Q: What does SevenNet-l3i5 (machine-learned potential) give for Li2Ca2SbBi (space group P-6m2)?
A: The frequency of the lowest Γ-point optical mode (negative values denote imaginary frequencies) is -158.7 cm^-1.

Task: estimate the DFT (PBEsol) result for TaIr2Cu (space group I4/mmm) (+1.6% biaxial strain in the (001) plane, other dimensions held).
Answer: frequency of the lowest Γ-point optical mode (negative values denote imaginary frequencies) 126.3 cm^-1

Task: estimate the r²SCAN+D3(BJ) result for PtN2O2 (space group R-3m) (+4.5% biaxial strain in the (0001) plane).
Answer: frequency of the lowest Γ-point optical mode (negative values denote imaginary frequencies) 65.19 cm^-1

Task: estimate the EAM (force field) result for Ta3W2Mo (space group P3m1).
Answer: frequency of the lowest Γ-point optical mode (negative values denote imaginary frequencies) 113.5 cm^-1

Task: estimate the DFT (PBEsol) result for Ca3AgIn2 (space group P4/mmm).
Answer: frequency of the lowest Γ-point optical mode (negative values denote imaginary frequencies) 61.96 cm^-1

Task: estimate the CHGNet 0.3.0 (machine-learned potential) result for CuMnAs (space group P4/nmm) (remark: not the ground state).
Answer: frequency of the lowest Γ-point optical mode (negative values denote imaginary frequencies) 51.57 cm^-1

Task: estimate the DFT (PBEsol) result for Sc2InN3 (space group I4/mmm) (at 20 GPa).
Answer: frequency of the lowest Γ-point optical mode (negative values denote imaginary frequencies) 140.1 cm^-1, orientation-averaged phonon thermal conductivity at 300 K 32.67 W m⁻¹ K⁻¹, lattice thermal conductivity perpendicular to the c axis at 300 K 37.57 W m⁻¹ K⁻¹ and orientation-averaged phonon thermal conductivity at 300 K for isotopically pure material 32.72 W m⁻¹ K⁻¹

Q: What does DFT (PBEsol) give for Al2PAs (space group P3m1)?
A: The frequency of the lowest Γ-point optical mode (negative values denote imaginary frequencies) is 82.38 cm^-1, the orientation-averaged phonon thermal conductivity at 300 K is 44.74 W m⁻¹ K⁻¹, the lattice thermal conductivity perpendicular to the c axis at 300 K is 49.45 W m⁻¹ K⁻¹, the κ_L along the c axis at 300 K is 35.33 W m⁻¹ K⁻¹ and the orientation-averaged phonon thermal conductivity at 300 K for isotopically pure material is 44.74 W m⁻¹ K⁻¹.